{"formula": "amorphous In-Ga-O with In:Ga = 1:5", "case": "O atom (bonded to 2 In and 1 Ga; 2.90 Å from the defect) at an O vacancy holding two H (charge +2; as one H on metal and a hydroxyl; the missing O was bonded to 1 In and 2 Ga; nearest metals Ga at 1.8 Å, Ga at 1.9 Å, In at 2.5 Å, Ga at 3.2 Å and Ga at 3.6 Å)", "xc": "DFT (r2SCAN)", "remark": "such values missed their lab check; a learned potential made the glass; the sign means little, as η is near 1", "quadrupole coupling C_Q of ¹⁷O [MHz]": 4.82, "field-gradient asymmetry η": 0.92}
{"formula": "amorphous In-Ga-O with In:Ga = 1:2", "case": "O atom (bonded to 1 In and 2 Ga; 2.60 Å from the defect) at interstitial H (charge -1; as a hydroxyl; nearest metals Ga at 2.5 Å, In at 2.7 Å, Ga at 2.8 Å, Ga at 3.0 Å and In at 3.1 Å)", "xc": "DFT (r2SCAN)", "remark": "such values missed their lab check; a learned potential made the glass; metals trap two of the electrons, and in HSE06 such forms are almost never as stable as charge +1", "quadrupole coupling C_Q of ¹⁷O [MHz]": 6.58, "field-gradient asymmetry η": 0.31}